We ran PBE+D3(BJ) on 1T-NbSe$_{2}$ and found that its formation enthalpy is -0.8 eV/atom.